Computed values

According to HSE, delta-WN [P-6m2] (+4.5% shear strain between [0001] and [1-100]) has a calculated energy gap of 0.00 eV. At the r2SCAN+D3(BJ) level, C6Cl6 [P21/c] (-0.5% biaxial strain in the (100) plane) shows a calculated energy gap of 3.57 eV. In the lab, GeS2 (amorphous) shows an optical gap of 3.15 eV. According to r2SCAN0, GeS2 [P42/nmc, No. 137] has a calculated energy gap of 3.32 eV. According to GW (G0W0@HSE06), BiK2SbO4 [C2, No. 5] has a calculated energy gap of 3.42 eV. According to HSE, Ti4Pt5Pd [P4/mmm] has a calculated energy gap of 0.00 eV. According to r²SCAN, NbIr2Co intermetallic [Amm2, No. 38] has a calculated energy gap of 0.00 eV. At the HSE level, lanthanum rhodium iron antimonide (La2Rh4FeSb3) [P-4m2, No. 115] shows a calculated energy gap of 0.00 eV. At the HSE level, Si2CN4 [Aea2, No. 41] shows a calculated energy gap of 5.79 eV. According to HSE, LuCuBi2 intermetallic [P4/nmm, No. 129] has a calculated energy gap of 0.00 eV. According to r2SCAN+D3(BJ), C26H16O2 [P21/c, No. 14] (under 1.5 GPa pressure) has a calculated energy gap of 1.85 eV. At the LDA level, GeBi2S2Te2 [Imm2, No. 44] shows a calculated energy gap of 0.00 eV. At the HSE06+D3 level, C10H6Te2 [P-1, No. 2] (under 0.5 GPa pressure) shows a calculated energy gap of 2.68 eV. According to HSE, Al2Ga2B3As7 [R3m, No. 160] (under 15 GPa pressure) has a calculated energy gap of 0.74 eV. At the r2SCAN+rVV10 level, C12H12N2Te2 [P-1] (-1.5% uniaxial strain along [001]) shows a calculated energy gap of 1.56 eV. Experimentally, Mg2GeO4 (spinel, Fd-3m) has an optical gap of 5.1 eV (film, spectroscopic ellipsometry). According to LDA, Mg2GeO4 [I-42d, No. 122] has a calculated energy gap of 3.24 eV. According to GGA-PBEsol, CoCu intermetallic [Pm-3m, No. 221] (under 10 GPa pressure) has a calculated energy gap of 0.00 eV. According to LDA (VWN), lithium niobate-type ZnGeO3 has a calculated energy gap of 1.74 eV. At the MS-PBEl level, Pd2BiTe [P-6m2] (+1.2% uniaxial strain along [1-100]) shows a calculated energy gap of 0.00 eV. According to HSE, Y6Ir4AgAu intermetallic [I4/mmm, No. 139] (keeping the Y6Cu4AgAu lattice) has a calculated energy gap of 0.00 eV. At the HSE level, MgAg2GeSe4 [Fmm2] shows a calculated energy gap of 1.23 eV. According to DD-RSH-CAM, ordered HfSn0.5Si0.5O4 [P2/m, No. 10] has a calculated energy gap of 5.30 eV. At the MS2 level, LaCoZn intermetallic [P-62m, No. 189] shows a calculated energy gap of 0.00 eV. According to HSE12s, Ta5C3As2 [R-3m, No. 166] (keeping the Ta5C3P2 lattice) has a calculated energy gap of 0.00 eV. At the HSE level, SnGe3Se3Te [Amm2] shows a calculated energy gap of 0.56 eV. At the mBEEF level, Mg4TiSnO8 [P-1] (-1.5% biaxial strain in the (001) plane) shows a calculated energy gap of 3.19 eV. At the HISS level, CS2 [P42/mnm] (at 6 GPa) shows a calculated energy gap of 2.86 eV. According to HSE03, Y2Si2Se7 [C2/m, No. 12] has a calculated energy gap of 1.10 eV. According to r2SCAN-L, BaGe3Te4 [Pm, No. 6] has a calculated energy gap of 0.76 eV. According to GGA-PBEsol, ordered Sc4Pt2CuZn0.5Cd0.5 [P2/m, No. 10] (ε_biax = -0.8% in the (001) plane) has a calculated energy gap of 0.00 eV. At the HSE level, In5N2PAs2 [R3m, No. 160] shows a calculated energy gap of 0.00 eV. When unstrained FePd3 (Pm-3m) is measured, the band gap is 0 eV (a metal, no gap). At the HISS level, L12 FePd3 [Pm-3m] (-0.8% uniaxial strain along [110]) shows a calculated energy gap of 0.00 eV. At the HSEsol level, InSeCl [P3m1, No. 156] shows a calculated energy gap of 2.48 eV.